First-principles data

When an O atom (bonded to 1 Ga and 3 Zn; 3.99 Å from the defect) at an O vacancy holding one H (charge -1; as H on metal; the missing O was bonded to 1 In, 1 Ga and 2 Zn; nearest metals Ga at 1.9 Å, Zn at 2.1 Å, In at 2.3 Å, Ga at 2.4 Å and Zn at 2.5 Å) in amorphous InGaZnO4 quenched at 270 K/ps is calculated with r2SCAN (remark: not checked against measurements; a learned potential made the glass; metals trap two of the electrons, and in HSE06 such forms are almost never as stable as charge +1; without the cell's charged background, about 0.2 eV higher per unit of positive charge; with the core hole its sign may differ), the initial-state contribution to the O 1s binding energy shift from the average over O atoms in the defect-free film is 0.01 eV and the O 1s BE shift (initial state only, same atom, defective minus pristine) is 0.11 eV.